Computed values

At the r2SCAN level, hexagonal Ge3 Mn1 Sr1 (space group P63/mmc) shows a μ0M of 0.31 T and a spin polarization ratio at the Fermi level of 7 %. At the r2SCAN level, trigonal N1 Ti2 (space group P-3m1) shows a μ0M of 0.14 T and a spin polarization ratio at the Fermi level of -31 %. At the r2SCAN level, K2FeNp3O12 (space group C2/m) shows a μ0M of 0.26 T. According to r²SCAN+rVV10, hexagonal Bi2 Fe1 Y6 (space group P-62m) has a μ0M of 0.021 T and a spin polarization ratio at the Fermi level of -3 %. According to r²SCAN+rVV10, Cs3SrPu2Cl9 (space group P-3m1) has a μ0M of 0.27 T and a spin polarization ratio at the Fermi level of 94 %. At the r²SCAN+U level, quadruple perovskite YbCu3Mn4O12 shows a μ0M of 0.67 T and a spin polarization ratio at the Fermi level of 100 %. According to r²SCAN+rVV10, monoclinic Pu2 S6 Tl2 U1 (space group C2/m) has a μ0M of 0.44 T. At the r2SCAN level, monoclinic Pa1 S6 Sr2 V1 (space group P21/c) shows a μ0M of 0.099 T.